First-principles data

| formula | system | functional | remark | initial-state O 1s binding-energy shift (relative to its element's mean in the defect-free film) [eV] | initial-state O 1s binding-energy shift (relative to the same atom without the defect) [eV] |
|---|---|---|---|---|---|
| amorphous In-Zn oxide (In:Zn = 1:2) | O atom (bonded to 1 In and 3 Zn; 3.91 Å from the defect) at interstitial H (charge -1; as a hydroxyl; nearest metals Zn at 2.3 Å, In at 2.4 Å, Zn at 2.5 Å, Zn at 2.6 Å and In at 3.1 Å) | DFT (r2SCAN) | not checked against measurements; a learned potential made the glass; it may ionize in a larger cell; metals trap two of the electrons, and in HSE06 such forms are almost never as stable as charge +1; includes a lasting rearrangement of the glass; without the cell's charged background, about 0.2 eV higher per unit of positive charge; with the core hole its sign may differ | 0.10 | -0.06 |